Calculated properties

compound  symmetry  system  experiment  method  remark  result
Sr2(CN2)F2  Cmce  -  -  r²SCAN+rVV10  -  atomic volume 14.7 Å³ per atom
V2HgCeO8  I-4m2, no. 119  -  -  r2SCAN  the magnetic order is undecided  magnetic moment 0.00 μ_B/atom
Hg3BeTe4  I-42m  (001) surface, slab: large  -  the study of adsorption in HSE06 (starting from r²SCAN+rVV10's structures)  -  E_ads of CO (HSE06) -0.02 eV
Th3RuTe2  C2/m  -  -  r2SCAN  -  magnetic moment 0.00 μ_B/atom
InB3O6  C2, no. 5  -  -  r2SCAN  -  crystal density 3.37 g cm⁻³; energy above the convex hull of competing phases 43 meV per atom; atomization energy per atom 6.17 eV per atom
AlMo2Nb2C3  P63mc, no. 186  -  -  r2SCAN  -  crystal density 7.29 g cm⁻³; atomization energy per atom 6.72 eV per atom; D(EF) 0.294 per eV per atom
sulvanite-type NbCu3S4  -  -  -  r²SCANh  -  magnetic moment 0.00 μ_B/atom
γ-CuI  -  -  band gap 3.0 eV (approximate)  HSE06  -  theoretical energy gap 2.72 eV
IrNi2  Cmcm, no. 63  -  -  r2SCAN  -  formation enthalpy 0.03 eV per atom
Ga3AsTe2Se  Cm, no. 8  -  -  r²SCAN+rVV10  -  formation enthalpy -0.44 eV per atom
Rh2Y  P63/mmc, no. 194  (10-12) slab  -  r²SCAN+rVV10  -  WF 3.51 eV
NASICON-type NaTi2As3O12  -  -  -  DD-r²SCANH with spin-orbit coupling  -  theoretical energy gap 5.63 eV
ilmenite-type MgGeO3  R-3, no. 148  -  -  r²SCAN for the defects, against the other code's G0W0 band edges  -  p-type pinning level above the G0W0 valence band edge 2.78 eV; E_CBM(G0W0) − EF at the n-type doping limit 1.44 eV
Na3Ca2BiO6  Fddd  -  -  r2SCAN  -  magnetic moment 0.00 μ_B/atom
monoclinic FeGe  -  (100) slab  -  r2SCAN  -  E_ads(O) from r2SCAN 0.303 eV
Sn7Ni2Gd2Ca  Cmmm, no. 65  -  -  r2SCAN  -  atomic volume 23.4 Å³ per atom
Mo4W2Ta3  P-3m1, no. 164  -  -  r²SCAN+rVV10  -  crystal density 14.74 g cm⁻³; energy above the convex hull of competing phases 31 meV per atom; atomization energy per atom 7.45 eV per atom; D(EF) 0.40 per eV per atom
Zr3RuO  Cmcm  interstitial F  -  r2SCAN  -  Eb of one added F atom 3.20 eV; V(host + one F atom) − V(host) 8.6 Å3; change in total magnetic moment of the cell on adding one F atom 0.00 μ_B
Ru2O5  C2/c  -  -  r2SCAN  -  formation enthalpy -1.04 eV per atom
Nb8In7KF48  R-3, no. 148  -  -  r2SCAN  -  atomic volume 19.0 Å³ per atom
Gd4As3  I-43d, no. 220  (100) slab  -  r²SCAN+rVV10  -  specific surface energy 1.24 J/m²
Ba3H5I  Cmcm  -  -  r²SCAN+rVV10  -  formation enthalpy -0.93 eV per atom
antiperovskite InCo3N  -  -  -  r2SCAN  -  theoretical energy gap 0.00 eV
Fe3MnSi8  P4/mmm, no. 123  (104) slab  -  RPBE  -  hydrogen adsorption energy calculated with the RPBE functional -0.28 eV; chlorine adsorption energy calculated with the RPBE functional -1.09 eV; ΔE_H* − ΔE_Cl* (RPBE) 0.82 eV